With r²SCAN, we obtain for hexagonal Ca7H12Cl2 (P-6, no. 174) (at 300 K) a frequency below which heat is carried in 100 nm grains (50%) of 107 cm-1 and a frequency below which heat is carried in 100 nm grains (90%) of 176 cm-1.
Calculations on tetragonal Ta2Ir2InSb (I-42d, no. 122) (at 300 K) with r²SCAN yield a frequency below which heat is carried in 100 nm grains (50%) of 84 cm-1 and a frequency below which heat is carried in 100 nm grains (90%) of 143 cm-1.